{"compound": "CsCl-type argentous fluoride", "system": "(001)-plane biaxial strain: -2%", "method": "DFT (PBEsol)", "theoretical density [g/cm³]": 8.293, "mean distance to the closest neighbouring atom [Å]": 2.547, "minimum first-shell coordination distance d_min of F [Å]": 2.547, "longest F–X distance (X = first-shell neighbor) [Å]": 2.547, "relative change in the (001) interplanar spacing [%]": 2.744, "lab value": "unstrained AgF (rock salt (B1), Fm-3m): density = 7.076 g/cm³"}
{"compound": "Fe5Mn", "space_group": "P-3m1", "method": "DFT (PBE)", "theoretical density [g/cm³]": 8.715, "mean distance to the closest neighbouring atom [Å]": 2.457, "cell parameter a [Å]": 2.464, "c [Å]": 12.11, "Mn-site bond length averaged over the 12 nearest neighbours [Å]": 2.462}